DFT results

formula & symmetry & case & functional & mean distance from N to 3 N neighbours (for the defect's N) [Å] \\
\hline
h-BN & P63/mmc & N on B's site, at the measured lattice, charge +2, D3h symmetry & HSE06 hybrid DFT & 1.337 \\